Calculated properties

According to DFT (r2SCAN), an O atom (bonded to 1 Ga and 2 Zn; 2.41 Å from the defect) at an O vacancy holding one H (charge -1; as H on metal; the missing O was bonded to 2 In and 1 Ga; nearest metals Ga at 1.5 Å, In at 1.8 Å, In at 2.3 Å, Zn at 3.1 Å and Zn at 3.2 Å) in a-InGaZnO4 cooled at a rate of 3 × 10¹² K/s (remark: such values missed their lab check; a learned potential made the glass; it may ionize in a larger cell; metals trap two of the electrons, and in HSE06 such forms are almost never as stable as charge +1) has a quadrupole coupling C_Q of ¹⁷O of 4.95 MHz and a field-gradient asymmetry η of 0.03.